First-principles data

According to r²SCAN, GaCaSb2 [C2/m] has a heat of formation of -0.62 eV atom⁻¹.